Calculated properties

Q: What does DFT-PBEsol give for orthorhombic ordered Mg0.25Cd0.75HfBi [Amm2]?
A: The DOS within ~0.4 eV of EF is 0.442 states/eV per atom.

Q: What does DFT-r2SCAN give for monoclinic SrBiO3 [C2/m]?
A: The length of lattice vector a is 10.38 angstrom, the unit-cell edge length b is 6.053 angstrom, the lattice constant c is 6.073 angstrom, the crystallographic density Dx is 7.295 g/cm^3, the mean nearest-neighbor separation is 2.219 angstrom and the angle between the a and c axes of the conventional cell is 124.7 degrees.